PBEsol gives the band of the torsion of OH bonded to Si (one mode per cell) at the reacting site before the step O-H* + Hf(NEtMe)4 → O-Hf(NEtMe)3* + HNEtMe on amorphous SiO₂ surface with 4.1 OH groups per nm² (1.5 nm² cell) (remark: such values missed their lab check in r2SCAN+rVV10; one small patch, and a learned potential made the glass; less sure, as it couples to atoms that were held) a harmonic wavenumber of 566 cm-1. r²SCAN+rVV10 predicts that the band of the antisymmetric C-H stretch of CH3 bonded to Si (6 modes per cell) at the reacting site after the step Si-H* + SiMe3(NMe2) → Si-SiMe3* + HNMe2 on H-terminated Si(100)-(2×1) (one H per dimer atom) (1.2 nm² cell) (remark: the product may have lower forms) has a harmonic wavenumber (intensity-weighted mean) of 3096 cm-1, an anharmonic wavenumber (Morse estimate) of 2967 cm-1 and a harmonic wavenumber with D in place of H of 2290 cm-1. r²SCAN+rVV10 predicts that the band of the N-H stretch of hydrogen-bonded NH2 bonded to Si (one mode per cell) at the reacting site after the step N-H* + Hf(NEtMe)4 → N-Hf(NEtMe)3* + HNEtMe on NH₂/NH-terminated β-Si₃N₄(0001) (6.0 NH₂ nm⁻², 6.0 NH nm⁻²) (1.5 nm² cell) (remark: such values missed their lab check in r2SCAN+rVV10; the product may have lower forms) has a harmonic wavenumber of 3385 cm-1 and a harmonic wavenumber with D in place of H of 2456 cm-1.